Computed values

r²SCAN run on La on Hf's site in a stack of amorphous HfO2 between Pt(111) electrodes, 2.6 Å from the electrode's outer plane at interface 1, at a site bonded to 6 O, 9.9×10¹³ per cm² (remark: one site in one model; includes another atom's leaving its site) finished: number of Bader electrons that the electrode gains from the defect = -0.57, length of the La atom's shortest bond, to O = 2.29 Å, Bader charge of the La atom = 2.10 e
harmonic transition-state theory on optB88-vdW//rev-vdW-DF2 run on surface reaction CH₂C(N)CH₂O_ads → CH₂C(N)CHO_ads + H_ads on single-crystal Cu(111) (remark: the same calculation in rev-vdW-DF2 missed its lab check on barriers) finished: log10 of the forward rate constant in s⁻¹ (200 °C) = 4.1, log10 of the forward rate constant in s⁻¹ (300 °C) = 5.7, log10 of the forward rate constant in s⁻¹ (400 °C) = 6.8, log10 of the backward rate constant in s⁻¹ (300 °C, per site at unit coverages) = 4.1
r²SCAN run on CoSi (P2₁3), C at a vacancy trap on the Co sublattice (remark: not checked against measurements) finished: log10 of the vacancies per host atom needed to trap half of the C (100 °C) = -10.3, log10 of the vacancies per host atom needed to trap half of the C (400 °C) = -5.9, log10 of the vacancies per host atom needed to trap half of the C (800 °C) = -3.9
HSE run on Si, Te_Si–V_Si pair, charge +1, spin 1/2, about Cs symmetry, nucleus: Si with 4 Si at 2.35 to 2.36 Å, 5.91 Å from the atom with the most spin, mean of 2 alike finished: net spin on the atom (in its Voronoi cell) = 0.015 electrons, net s spin on the atom (in its PAW sphere) = 0.001 electrons, net p spin on the atom (in its PAW sphere) = 0.006 electrons, net d spin on the atom (in its PAW sphere) = 0.001 electrons
B3LYP-D4/C-PCM run on breaking of the Si-Ge bond in a cluster model of SiGe, SiH(GeH₃)F-GeH₃, on reaction with HF in the aqueous phase, 3 further explicit waters, etchant at 1 mol/L, associative path (remark: this method missed its lab check; ωB97M-V's barriers for Ge and SiGe are far above those from measured etch rates) finished: Gibbs energy rise at 25 °C (between the two points that set ωB97M-V's barrier) = 103.6 kJ/mol
RPBE ΔSCF on r2SCAN+rVV10 geometries run on clean Ir(111), S atom (bonded to H and C, and to Ir of the surface) of intact adsorbed EtSH, coverage 0.98 per nm² (remark: not checked against measurements) finished: core-level S 2p3/2 binding-energy shift (relative to S bonded to H and C in gaseous EtSH, after adding the adsorbate-free surface's work function) = -0.23 eV
r²SCAN run on InGaZnO₄ in the amorphous state, O atom (bonded to 2 In and 1 Zn; to 3 In and 1 Zn without the defect; 2.75 Å from the defect) at an O vacancy holding one H (charge -1; as H on metal; the missing O was bonded to 1 In, 1 Ga and 2 Zn; nearest metals Ga at 2.0 Å, In at 2.1 Å, Zn at 2.3 Å, Zn at 2.4 Å and In at 3.6 Å) (remark: not checked against measurements; a learned potential made the glass; it may ionize in a larger cell; metals trap two of the electrons, and in HSE06 such forms are almost never as stable as charge +1; without the cell's charged background, about 0.2 eV higher per unit of positive charge; with the core hole its sign may differ) finished: initial-state O 1s binding-energy shift (relative to its element's mean in the defect-free film) = -0.46 eV, initial-state O 1s binding-energy shift (relative to the same atom without the defect) = -0.06 eV
B2GP-PLYP-D3(BJ)//ωB97X-D3(BJ) run on the gas-phase dissociative ionization e⁻ + GaMe2(Me-amd) → GaMe(Me-amd)⁺ + CH3 + 2 e⁻, Me-amd: N,N'-dimethylacetamidinato (remark: not checked against measurements) finished: thermochemical threshold energy at 0 K = 8.35 eV
B2GP-PLYP-D3(BJ)//ωB97X-D3(BJ) run on gas-phase dissociative ionization e⁻ + Rh(thd)(CO) → Rh(CO)⁺ + thd + 2 e⁻, thd: 2,2,6,6-tetramethyl-3,5-heptanedionato (remark: not checked against measurements) finished: thermochemical threshold energy at 0 K = 11.59 eV
r2SCAN+rVV10 run on Si₀.₅Ge₀.₅(100)-(2×1) with one F per dimer atom, etch step F2(g) → F (on a further Si) + F (on its neighbour Si and a further Ge), with the surface's Si-Ge parted (the first reaction of F2 near the Si-Ge dimer bond of (*Ge)(*GeF)(*Si)SiF), at a site where one Si atom starts bonded to F at 1.59, Si at 2.36, Ge at 2.39, Ge at 2.47 Å, 1.22 nm² cell (remark: not checked against measurements; one random arrangement of the alloy) finished: adsorption energy before reaction (negative if bound) = -0.25 eV, reaction energy (from the separated reactants to the product) = -5.66 eV
r2SCAN+rVV10 run on m-ZrO₂(1̄11), initially bare, θ(HCl) = 1.5 nm⁻², 1.33 nm² cell (remark: from a provisional projection) finished: mean Cl-Zr ICOHP (added Cl bonded to 1 Zr) = -3.26 eV, mean Cl-Zr bond order ICOBI (added Cl bonded to 1 Zr) = 0.52
rev-vdW-DF2 run on pseudomorphic Ni on graphene (remark: the same calculation in r2SCAN+rVV10 missed its lab check on wetting; the program warned about an electronic state) finished: binding energy per atom of the first monolayer against free atoms (positive if bound) = 3.56 eV
r2SCAN+rVV10 run on one Al atom on a substrate-free 1T-TiS₂ single layer with an isolated S vacancy in the upper atomic plane of S, where it lands from below (remark: the spin state depends on the k-mesh) finished: Hirshfeld moment of Al = 0.63 μB, net spin moment = 4.92 μB
B2GP-PLYP-D3(BJ)//ωB97X-D3(BJ) run on appearance of H⁺ from gaseous AcOH under electron impact (co-products: OAc + 2 e⁻), parent molecule: acetic acid (remark: this method's mean absolute error is over its lab check's limit) finished: thermochemical threshold energy at 0 K = 18.10 eV
r2SCAN+rVV10 run on tetragonal (P42/nmc) ZrO2 with Ba on 3.12% of the cation sites and compensating vacancies on 1.56% of the O sites, clamped to the polar phase's (001) plane at +1% biaxial strain, in its own lowest orientation, one quasi-random Zr31BaO63 cell (remark: the tetragonal cell is distorted, and is tetragonal only on average) finished: effective coordination number of Ba = 7.3, mean bond length of Ba = 2.606 Å, effective coordination number of Zr = 6.2, mean bond length of Zr = 2.137 Å, effective coordination number of O = 3.1, mean bond length of O = 2.141 Å
a mean-field microkinetic model on rev-vdW-DF2 (worse than guessing on published processes) run on thermal ALD of NiSi2 on Si-terminated NiSi2(111) from Ni(tmeda)Cl2, then SiCl4, then H2, doses: 10 Pa for 2 s then 100 Pa for 10 s then 100 Pa for 10 s, with 5 s purges, tmeda: tetramethylethylenediamine (remark: this model missed its lab check; growth from the precursor alone may be false; the model has no sink for the precursor's carbon, so any that stays limits growth; some by-products' volatility is assumed; saturation is unsure, as dense layers rebuild the surface; self-limited growth, off the film's composition; not yet steady) finished: net Ni growth per cycle (300 °C) = 0.54 atoms/nm², net Si growth per cycle (300 °C) = 0.00 atoms/nm²
transition-state theory on optB88-vdW//r2SCAN+rVV10 run on amorphous SiO2 with 4.1 OH per nm², carrying the product of O-H* + MoOF4 → O-MoOF3* + HF, reaction MoOF3* + H2 → MoHOF2* + HF, 1.45 nm² cell, gas at 10 Pa (remark: not checked against measurements; one patch of a glass that a learned potential made; the slab has a lower form) finished: Arrhenius activation energy of the reaction from the adsorbed state (250 °C) = 1.82 eV, log10 of the rate constant of the reaction from the adsorbed state in s⁻¹ (250 °C) = -7.9, log10 of the reverse rate constant in s⁻¹ (250 °C) = 10.0, log10 of the reaction probability per collision (250 °C) = -19.5
PBEsol ΔSCF on r2SCAN+rVV10 geometries run on hydroxyl-covered (0001) face of alpha-Al₂O₃ bearing 15.3 bridged OH groups per square nanometre, Cl atom (bonded to B; accepting 2 H bonds from O; one of 3 alike) of intact adsorbed BCl3, coverage 0.73 per nm² (remark: not checked against measurements; a bond of the surface opens) finished: core-level Cl 2p3/2 binding-energy shift (relative to Cl bonded to B in gaseous BCl3) = -3.28 eV
optB88-vdW//rev-vdW-DF2 run on Langmuir–Hinshelwood step MoO₂I₂* + AlH₃* → AlH₃I* + MoO₂I* on Mo(110) (remark: this method puts whole depositions too far uphill; a bond is so stretched that an adsorbate may be little more than its pieces) finished: reaction energy (each species adsorbed separately) = 0.37 eV
GGA-PBEsol run on rocksalt YAs (Fm3̄m), r2SCAN structure finished: mean Fermi velocity = 7.00 ×10⁵ m/s
r2SCAN+rVV10 run on clean Ru(0001), reaction [C5HF6O2]* + HfCp(NMe2)3 → NMe2* + [C5HF6O2]Hf(C5H5)(NMe2)2* (HfCp(NMe2)3 = (cyclopentadienyl)tris(dimethylamido)hafnium) at a full inhibitor layer of hexafluoroacetylacetone (enol) (bound by Hhfac → C5HO2F6* + ½ H2; 2.5 per nm²), 1.57 nm² cell (remark: not checked against measurements; from a constrained structure, not a true saddle) finished: transition-state energy (relative to the separated reactants) = 3.20 eV, activation barrier (from the adsorbed state) = 4.04 eV
vdW-DF2 run on BuNH2 adsorbed on TiN(111), with a full layer of O in the places of the next N, and H on one O in three, coverage 1.08 per nm², reacted: C4H12N (with H from the surface, unbound) (remark: not checked against measurements; an idealized termination; other products may be lower) finished: reactive adsorption energy from the gas (negative if exothermic) = -0.97 eV
ωB97M-V//ωB97X-D3(BJ) run on gas-phase dissociation Ru(CO)4(thf)⁺ → Ru(CO)4 + THF⁺, thf: tetrahydrofuran (remark: not checked against measurements) finished: dissociation energy at 0 K = 3.40 eV
PBEsol on r2SCAN+rVV10 geometries run on rutile TiO₂ supercell (8 formula units) with 1 In and 1 V substituting for Ti atoms, lowest arrangement found, stress-free, space group P1, the ideal rutile cell's axes a ≤ b (remark: not checked against measurements) finished: mean Born effective charge of Ti along a = 5.57 e, mean Born effective charge of Ti along b = 5.67 e, mean Born effective charge of Ti along c = 7.04 e, mean Born effective charge of V along a = 6.21 e, mean Born effective charge of V along b = 4.89 e, mean Born effective charge of V along c = 6.46 e